Simulation summary

Within PBEsol, LuIrF6 (space group R-3) (remark: doubtful) is found to have an effective mass of electrons of 1.34 mₑ. Mo7Ir (space group Pm-3) was studied in HSE06 (remark: doubtful), where its density of states N(E) averaged over approximately EF ± 0.2 eV equals 0.776 states/eV per atom. CuHg2GaSe4 (space group I-4) (+0.75% shear strain between [110] and [001]) was studied in HSE06, where its calculated direct gap Eg,dir equals 0.458 eV. GaSi5 (space group P-6m2) was studied in HSE12s, where its calculated bandgap energy equals 0.00 eV. Within GW (G0W0 from HSE06), LiGaSeS (space group I212121) (-0.75% biaxial strain in the (001) plane) is found to have a calculated direct gap Eg,dir of 4.500 eV. Within r²SCAN+SOC, ZrVGa (space group I4/mmm) is found to have a density of states N(E) averaged over approximately EF ± 0.2 eV of 0.915 states/eV per atom. Na2RuO2Cl4 (space group I4/mmm) was studied in r2SCAN (remark: doubtful), where its effective mass of electrons equals 2.67 mₑ. W2MoS4Se2 (space group P-6m2) was studied in LDA (remark: doubtful: it includes the strain energy of another functional's geometry), where its E_form equals -0.92 eV/atom.